{"formula": "a-SiO2", "case": "reaction Si-O + HF → Si-F + H-O of one molecule with one Si-O bond, for one 1.62 Å Si–O bond chosen for its low-energy transition state, attacked Si coordinated by 4 O, leaving O by 2 Si, Si–O–Si angle 128°", "xc": "r2SCAN on r2SCAN+rVV10 geometries", "remark": "barely checked against measurements; a learned potential made the glass; probably about 0.2 eV too low, to judge by coupled cluster on molecules; the highest of 2 saddles", "E(TS) − E(free molecule) − E(empty glass) [eV]": 0.59, "E_TS − E(lowest state of the molecule beside the bond) [eV]": 0.89}
{"formula": "amorphous Si3N4 with surface densities of 4.3 NH2 and 4.3 NH per nm²", "case": "reaction N-H* + BuCHCH2 → N-(BuCHCH2·H)* (BuCHCH2 = 1-hexene), 1.16 nm² surface unit cell", "xc": "ωB97M-V//r2SCAN+rVV10 with a CCSD(T) cluster correction", "remark": "r2SCAN+rVV10 missed its lab check on barriers; its edge-sharing tetrahedra may be unusually reactive; one patch of a glass that a learned potential made; the slab has a lower form", "apparent activation energy relative to the separated reactants [eV]": 1.73}